According to detailed balance with unit sticking on rev-vdW-DF2, CH$_3$CH$_2$CH$_3$/Cu(111) (remark: this method missed its lab check on binding energies) has a log10 of the desorption rate constant in s⁻¹ (200 °C) of 12.1, a log10 of the desorption rate constant in s⁻¹ (300 °C) of 12.5 and a log10 of the desorption rate constant in s⁻¹ (400 °C) of 12.7.

According to detailed balance with unit sticking on rev-vdW-DF2, BH$_2$OC(CH$_3$)(CHC(CH$_3$)(O)) adsorbed on the Mo(321) surface (remark: this method missed its lab check on binding energies) has a log10 of the desorption rate constant in s⁻¹ (200 °C) of -19.7, a log10 of the desorption rate constant in s⁻¹ (300 °C) of -12.9 and a log10 of the desorption rate constant in s⁻¹ (400 °C) of -8.2.

According to detailed balance with unit sticking on optB88-vdW//rev-vdW-DF2, HN(CH3)2 adsorbed on Si-terminated TiSi(210) (axes b < c < a) (remark: the same calculation in rev-vdW-DF2 missed its lab check on binding energies) has a log10 of the desorption rate constant in s⁻¹ (200 °C) of 2.4, a log10 of the desorption rate constant in s⁻¹ (300 °C) of 4.9 and a log10 of the desorption rate constant in s⁻¹ (400 °C) of 6.6.

At the detailed balance with unit sticking on rev-vdW-DF2 level, SiH$_2$I$_2$/MoSi$_2$(110) (tetragonal phase, Mo/Si-terminated) (remark: this method missed its lab check on binding energies) shows a log10 of the desorption rate constant in s⁻¹ (200 °C) of -13.0, a log10 of the desorption rate constant in s⁻¹ (300 °C) of -7.8 and a log10 of the desorption rate constant in s⁻¹ (400 °C) of -4.2.

According to detailed balance with unit sticking on r2SCAN+rVV10//rev-vdW-DF2, atomic Zn adsorbate/Ru(0001) system (remark: the same calculation in rev-vdW-DF2 missed its lab check on binding energies) has a log10 of the desorption rate constant in s⁻¹ (200 °C) of -7.8, a log10 of the desorption rate constant in s⁻¹ (300 °C) of -4.1 and a log10 of the desorption rate constant in s⁻¹ (400 °C) of -1.4.

At the detailed balance with unit sticking on rev-vdW-DF2 level, cyclo[CH2CH2CH2CHCH] adsorbed on W(110) (remark: this method missed its lab check on binding energies) shows a log10 of the desorption rate constant in s⁻¹ (200 °C) of -2.9, a log10 of the desorption rate constant in s⁻¹ (300 °C) of 0.7 and a log10 of the desorption rate constant in s⁻¹ (400 °C) of 3.3.

According to detailed balance with unit sticking on rev-vdW-DF2, SiH2Cl2 adsorbed on Ni-terminated δ-Ni2Si(100) (axes b < a < c) (remark: this method missed its lab check on binding energies) has a log10 of the desorption rate constant in s⁻¹ (200 °C) of -2.7, a log10 of the desorption rate constant in s⁻¹ (300 °C) of 0.7 and a log10 of the desorption rate constant in s⁻¹ (400 °C) of 3.0.

At the detailed balance with unit sticking on r2SCAN+rVV10//rev-vdW-DF2 level, cyclo[CH2CH2CH2CH2CHCH] adsorbed on Ir(211) (remark: the same calculation in rev-vdW-DF2 missed its lab check on binding energies) shows a log10 of the desorption rate constant in s⁻¹ (200 °C) of -8.9, a log10 of the desorption rate constant in s⁻¹ (300 °C) of -4.3 and a log10 of the desorption rate constant in s⁻¹ (400 °C) of -1.2.

At the detailed balance with unit sticking on r2SCAN+rVV10//rev-vdW-DF2 level, the AlCl2F adsorbate on the Al/Rh-terminated RhAl(110) facet (remark: the same calculation in rev-vdW-DF2 missed its lab check on binding energies; some starts fell apart, so it may be short-lived) shows a log10 of the desorption rate constant in s⁻¹ (200 °C) of -6.6, a log10 of the desorption rate constant in s⁻¹ (300 °C) of -2.5 and a log10 of the desorption rate constant in s⁻¹ (400 °C) of 0.3.

According to detailed balance with unit sticking on optB88-vdW//rev-vdW-DF2, the Al(N(CH$_3$)$_2$)Cl$_2$ surface species on γ-TiAl(110) cut so that Al forms the outermost layer (remark: the same calculation in rev-vdW-DF2 missed its lab check on binding energies) has a log10 of the desorption rate constant in s⁻¹ (200 °C) of -7.2, a log10 of the desorption rate constant in s⁻¹ (300 °C) of -2.8 and a log10 of the desorption rate constant in s⁻¹ (400 °C) of 0.2.

According to detailed balance with unit sticking on r2SCAN+rVV10//rev-vdW-DF2, SiBr3I adsorbed on Si-terminated TaSi2(10-12) (remark: the same calculation in rev-vdW-DF2 missed its lab check on binding energies) has a log10 of the desorption rate constant in s⁻¹ (200 °C) of 11.9, a log10 of the desorption rate constant in s⁻¹ (300 °C) of 12.7 and a log10 of the desorption rate constant in s⁻¹ (400 °C) of 13.2.

At the detailed balance with unit sticking on optB88-vdW//rev-vdW-DF2 level, AlBr$_2$Cl on Al/Sc-terminated Al$_3$Sc(111) (remark: the same calculation in rev-vdW-DF2 missed its lab check on binding energies) shows a log10 of the desorption rate constant in s⁻¹ (200 °C) of -4.4, a log10 of the desorption rate constant in s⁻¹ (300 °C) of -0.8 and a log10 of the desorption rate constant in s⁻¹ (400 °C) of 1.7.

At the detailed balance with unit sticking on RPBE//rev-vdW-DF2 level, Cl* on Al-terminated Al$_3$Ti(110) (* = surface-bound atom) (remark: the same calculation in rev-vdW-DF2 missed its lab check on binding energies) shows a log10 of the desorption rate constant in s⁻¹ (200 °C) of -21.0, a log10 of the desorption rate constant in s⁻¹ (300 °C) of -14.9 and a log10 of the desorption rate constant in s⁻¹ (400 °C) of -10.6.

At the detailed balance with unit sticking on r2SCAN+rVV10//rev-vdW-DF2 level, CpH adsorbed on Si-terminated IrSi(011) (axes b < a < c) (remark: the same calculation in rev-vdW-DF2 missed its lab check on binding energies) shows a log10 of the desorption rate constant in s⁻¹ (200 °C) of -4.9, a log10 of the desorption rate constant in s⁻¹ (300 °C) of -0.8 and a log10 of the desorption rate constant in s⁻¹ (400 °C) of 2.0.

According to detailed balance with unit sticking on r2SCAN+rVV10//rev-vdW-DF2, C2H4 adsorbed on Si/Ti-terminated C54-TiSi2(131) (axes a < b < c) (remark: the same calculation in rev-vdW-DF2 missed its lab check on binding energies) has a log10 of the desorption rate constant in s⁻¹ (200 °C) of 1.8, a log10 of the desorption rate constant in s⁻¹ (300 °C) of 4.5 and a log10 of the desorption rate constant in s⁻¹ (400 °C) of 6.4.

According to detailed balance with unit sticking on rev-vdW-DF2, Al(acac)I2 adspecies on the (110) surface of Al/Ni-terminated NiAl (acac: acetylacetonate) (remark: this method missed its lab check on binding energies) has a log10 of the desorption rate constant in s⁻¹ (200 °C) of 9.4, a log10 of the desorption rate constant in s⁻¹ (300 °C) of 11.4 and a log10 of the desorption rate constant in s⁻¹ (400 °C) of 12.7.

According to detailed balance with unit sticking on optB88-vdW//rev-vdW-DF2, CH$_3$C(CH$_2$)OH on Ni/Si-terminated NiSi(111) (remark: the same calculation in rev-vdW-DF2 missed its lab check on binding energies) has a log10 of the desorption rate constant in s⁻¹ (200 °C) of 0.5, a log10 of the desorption rate constant in s⁻¹ (300 °C) of 3.7 and a log10 of the desorption rate constant in s⁻¹ (400 °C) of 5.9.

At the detailed balance with unit sticking on rev-vdW-DF2 level, C$_2$H$_4$(ads) on nitrogen-terminated ε-TaN(10$\bar{1}$1) (remark: this method missed its lab check on binding energies) shows a log10 of the desorption rate constant in s⁻¹ (200 °C) of -4.9, a log10 of the desorption rate constant in s⁻¹ (300 °C) of -1.1 and a log10 of the desorption rate constant in s⁻¹ (400 °C) of 1.5.

At the detailed balance with unit sticking on RPBE//rev-vdW-DF2 level, surface-bound AlCl2I on aluminum-terminated Al3Ta(110) (remark: the same calculation in rev-vdW-DF2 missed its lab check on binding energies) shows a log10 of the desorption rate constant in s⁻¹ (200 °C) of 2.3, a log10 of the desorption rate constant in s⁻¹ (300 °C) of 4.9 and a log10 of the desorption rate constant in s⁻¹ (400 °C) of 6.6.

At the detailed balance with unit sticking on r2SCAN+rVV10//rev-vdW-DF2 level, cod adsorbed on Al-terminated θ-CuAl2(001) (cod: 1,5-cyclooctadiene) (remark: the same calculation in rev-vdW-DF2 missed its lab check on binding energies) shows a log10 of the desorption rate constant in s⁻¹ (200 °C) of 2.4, a log10 of the desorption rate constant in s⁻¹ (300 °C) of 5.1 and a log10 of the desorption rate constant in s⁻¹ (400 °C) of 6.9.

According to detailed balance with unit sticking on r2SCAN+rVV10//rev-vdW-DF2, CH$_3$CH$_2$CH$_3$ on Al/Co-terminated CoAl(110) (remark: the same calculation in rev-vdW-DF2 missed its lab check on binding energies; the slab's lower magnetic state isn't used) has a log10 of the desorption rate constant in s⁻¹ (200 °C) of 11.1, a log10 of the desorption rate constant in s⁻¹ (300 °C) of 11.7 and a log10 of the desorption rate constant in s⁻¹ (400 °C) of 12.2.

At the detailed balance with unit sticking on r2SCAN+rVV10//rev-vdW-DF2 level, CO/Rh(211) (remark: the same calculation in rev-vdW-DF2 missed its lab check on binding energies; the slab's lower magnetic state isn't used) shows a log10 of the desorption rate constant in s⁻¹ (200 °C) of -8.8, a log10 of the desorption rate constant in s⁻¹ (300 °C) of -4.5 and a log10 of the desorption rate constant in s⁻¹ (400 °C) of -1.6.

According to detailed balance with unit sticking on optB88-vdW//rev-vdW-DF2, CH$_3$ on Hf/N-terminated HfN(100) (remark: the same calculation in rev-vdW-DF2 missed its lab check on binding energies; the program warned about an electronic state) has a log10 of the desorption rate constant in s⁻¹ (200 °C) of -10.9, a log10 of the desorption rate constant in s⁻¹ (300 °C) of -6.4 and a log10 of the desorption rate constant in s⁻¹ (400 °C) of -3.2.

At the detailed balance with unit sticking on optB88-vdW//rev-vdW-DF2 level, C$_2$H$_6$ on N/Ti-terminated TiN(100) (remark: the same calculation in rev-vdW-DF2 missed its lab check on binding energies) shows a log10 of the desorption rate constant in s⁻¹ (200 °C) of 11.2, a log10 of the desorption rate constant in s⁻¹ (300 °C) of 11.6 and a log10 of the desorption rate constant in s⁻¹ (400 °C) of 11.9.